Computed values

LC-ωPBE-D3(BJ)/SMD//B3LYP-D4 predicts that Sn–O bond cleavage in Sn(OH)₂F-OSn(OH)₃ (a cluster model of SnO₂) by H₂O₂ in aqueous solution with the reagent's O–O bond left intact (explicit solvation by 3 further H2O, 1 mol dm⁻³ etchant, mechanism in which the metal first coordinates the new ligand) (remark: this method missed its lab check; the metal has fewer neighbors than in many solids, so may react far more easily than its film; the metal may hold too few waters; ωB97M-V's barriers on metals are below measured ones; forms with a further bridge, which can be much lower, were left out) has a Gibbs energy barrier at 25 °C (largest rise from the reactants or any minimum reached first) of 48.3 kJ/mol and a log10 of the Eyring rate per bond in s⁻¹ (25 °C, 1 mol/L of etchant) of 4.3.
B2GP-PLYP-D3(BJ)//ωB97X-D3(BJ) predicts that the gas-phase ion-pair formation e⁻ + MoO2H(iPr-amd) → MoO2H⁻ + iPr-amd⁺ (rearranged) + e⁻ (iPr-amd: N,N'-diisopropylacetamidinato) (remark: not checked against measurements) has a thermochemical threshold energy at 0 K of 8.32 eV.
r2SCAN ΔSCF on r2SCAN+rVV10 geometries predicts that a Co atom (bonded to 5 C, and to 4 Mo of the surface) of intact adsorbed CoCp2 on clean (110) surface of molybdenum (θ = 0.89 nm⁻²) (remark: not checked against measurements; partly dissociated, with a bond stretched by over 18%; less sure for a transition metal in a compound) has a core-level Co 2p3/2 binding-energy shift (relative to Co bonded to 7 C in gaseous CoCp(CO)2, after adding the adsorbate-free surface's work function) of -3.25 eV, an initial-state part of the Co 2p3/2 shift (relative to Co bonded to 7 C in gaseous CoCp(CO)2, after adding the adsorbate-free surface's work function) of -0.03 eV and a final-state (screening) part of the Co 2p3/2 shift (relative to Co bonded to 7 C in gaseous CoCp(CO)2, after adding the adsorbate-free surface's work function) of -3.22 eV.
BEEF-vdW on rescaled rev-vdW-DF2 geometries predicts that inward diffusion of O at the Co/Si-terminated CoSi2(110) surface (the most weakly bound atom of an adsorbed layer of 9.9 O atoms/nm² (8 per cell), with the others left on the surface, from its most stable site on the surface to that up to 2.15 Å deep) (remark: not checked against measurements; the saddle leads to a state with a displaced host atom; not the effective barrier, as the route passes a lower minimum that would trap the atom) has an energy of the saddle point relative to the starting site (without zero-point energy) of 1.94 eV.